First-principles data

AgInTe2 (silver indium telluride) (space group Pna21); DFT-r2SCAN; lowest photon energy hν with α ≥ 10 μm⁻¹: 1.878 eV; reflectance at 589 nm: 32.83 %; 589 nm refractive index: 3.435; extinction coefficient k at 589 nm: 0.887; 193 nm refractive index: 1.317; extinction coefficient k at 193 nm: 2.024 [lab value: AgInTe2 (chalcopyrite, I-42d): refractive index 3.4]
Mg4ZnHgAs4 (space group P3m1), -1.5% uniaxial strain along [0001]; HSEsol; lowest photon energy hν with α ≥ 10 μm⁻¹: 1.877 eV; reflectance at 589 nm: 41.10 %; 589 nm refractive index: 4.366; extinction coefficient k at 589 nm: 0.926; 193 nm refractive index: 1.258; extinction coefficient k at 193 nm: 2.638